DFT results

* F2 Ga1 O8 P2 Sr2 (space group P21/c), (001) in-plane biaxial strain of +0.75%: r²SCAN strain energy E_s 0.673 meV per atom, mean in-plane normal stress in the tension-positive convention 1.125 GPa
* Hf2 Si4 Ti1 Zr1 (space group Pm), uniaxial strain ε = -3% along [100]: SevenNet-0 (machine-learned potential) strain energy E_s 9.972 meV per atom, σ_uniaxial (tensile > 0) -6.322 GPa
* Hf1 O4 Si1 (space group F-43m), uniaxial strain ε = +2.4% along [110]: MACE-MPA-0 (machine-learned potential) strain energy E_s 2.622 meV per atom, σ_uniaxial (tensile > 0) 1.539 GPa
* Mn1 Pb4 (space group Fmmm), (001) in-plane biaxial strain of +2%: CHGNet 0.3.0 (machine-learned potential) (remark: not the ground state) strain energy E_s 2.480 meV per atom, mean in-plane normal stress in the tension-positive convention 0.573 GPa
* Ag2 As2 Ba1 Ca1 (space group P-3m1), uniaxial strain ε = +1.5% along [11-20]: PBEsol strain energy E_s 1.605 meV per atom, σ_uniaxial (tensile > 0) 1.512 GPa
* La3 Sb5 Ti1 (space group P63/mcm), -3% [11-20] uniaxial strain, lateral dimensions fixed: PET-OMAD-S (machine-learned potential) strain energy E_s 7.231 meV per atom, σ_uniaxial (tensile > 0) -3.042 GPa
* ScNi2 (space group Fd-3m), -2% uniaxial strain along [001]: PET-OMAD-S (machine-learned potential) strain energy E_s 2.395 meV per atom, σ_uniaxial (tensile > 0) -2.903 GPa
* C18H12Br4 (space group P-1), (001) in-plane biaxial strain of +2.4%: PET-OMAD-S+D3(BJ) (machine-learned potential) strain energy E_s 0.756 meV per atom, mean in-plane normal stress in the tension-positive convention 0.380 GPa
* Al8 Co1 Pt2 Ru5 (space group I4/mmm), (100) in-plane biaxial strain of +2%, no out-of-plane cell relaxation: CHGNet 0.3.0 (machine-learned potential) strain energy E_s 12.96 meV per atom, mean in-plane normal stress in the tension-positive convention 7.232 GPa
* C8H8N18O8 (space group P-1), (001) in-plane biaxial strain of +1%: SevenNet-0+D3(BJ) (machine-learned potential) (remark: doubtful: it relaxed to a cell whose proportions differ from the given one's by over 8%) strain energy E_s 0.182 meV per atom, mean in-plane normal stress in the tension-positive convention 0.224 GPa
* La3 Lu2 O9 Y1 (space group P3m1), (10-10) in-plane biaxial strain of -3%, no out-of-plane cell relaxation: PBEsol strain energy E_s 25.81 meV per atom, mean in-plane normal stress in the tension-positive convention -9.906 GPa
* La1 Zn2 (space group Imma), (010) in-plane biaxial strain of -1.5%: PET-MAD-S 1.6 (machine-learned potential) strain energy E_s 2.369 meV per atom, mean in-plane normal stress in the tension-positive convention -1.153 GPa
* Al1 Ga1 In2 O6 (space group Cm), (010) in-plane biaxial strain of +1%: r²SCAN strain energy E_s 1.826 meV per atom, mean in-plane normal stress in the tension-positive convention 2.857 GPa
* As1 La2 N1 (space group P4/mmm), uniaxial strain ε = +2.4% along [110]: PBEsol+D3(BJ) strain energy E_s 7.234 meV per atom, σ_uniaxial (tensile > 0) 4.149 GPa
* GaAlAs2 (space group P-4m2), +5.4% shear strain between [100] and [001]: GFN1-xTB (tight binding) strain energy E_s 7.753 meV per atom, shear stress 2.022 GPa
* Hf2Sc4CuAu (space group Pmmm), +4.5% shear strain between [010] and [001]: PET-OMat-S (machine-learned potential) strain energy E_s 7.159 meV per atom, shear stress 2.452 GPa
* In3 S4 (space group Cmmm), uniaxial strain ε = -2% along [010]: vdW-DF-cx (remark: doubtful) strain energy E_s 2.954 meV per atom
* Xe (space group Im-3m), +2.4% shear, axes [001] and [110]: r2SCAN+D3(BJ) strain energy E_s 0.365 meV per atom, shear stress 0.077 GPa
* As1 Ge1 Se1 (space group Pnna), uniaxial strain ε = +1.5% along [100]: rev-vdW-DF2 strain energy E_s 0.746 meV per atom, σ_uniaxial (tensile > 0) 0.645 GPa
* CdCu7O8 (space group P3m1), -1% biaxial strain in the (0001) plane: PET-OMat-S (machine-learned potential) strain energy E_s 1.139 meV per atom, mean in-plane normal stress in the tension-positive convention -1.511 GPa
* Nb3 V1 (space group Cmcm), uniaxial strain ε = -2% along [001]: SevenNet-0 (machine-learned potential) strain energy E_s 1.793 meV per atom, σ_uniaxial (tensile > 0) -1.612 GPa
* SnS2, sheet, +1% biaxial strain in its plane: PBEsol strain energy E_s 2.145 meV per atom, average in-plane stress (tensile positive) 0.847 N/m
* Fe2 Pd1 Ti3 (space group P4/mmm), (001) in-plane biaxial strain of +3%: EAM (force field) strain energy E_s 4.067 meV per atom, mean in-plane normal stress in the tension-positive convention 1.699 GPa
* ZrNi3Ge2Si2 (space group Pm), +3.6% shear strain between [010] and [100]: SevenNet-l3i5 (machine-learned potential) strain energy E_s 2.717 meV per atom, shear stress 1.651 GPa